Simulation summary

gas-phase formation of SiHClI$_2$ and BHCl$_2$ from SiH$_2$I$_2$ and BCl$_3$ via ligand exchange by ωB97X-D3(BJ) -> activation entropy at 298 K and 1 bar (from separated reactants, singlet path) -169.7 J/(mol K), zero-point contribution to the activation enthalpy (from separated reactants, singlet path) 5.7 kJ/mol
O-atom transfer IrCl3(g) + N2O(g) → IrOCl3(g) + N2(g) by ωB97X-D3(BJ) -> activation entropy at 298 K and 1 bar (from separated reactants, singlet path) -147.2 J/(mol K), zero-point contribution to the activation enthalpy (from separated reactants, singlet path) -5.1 kJ/mol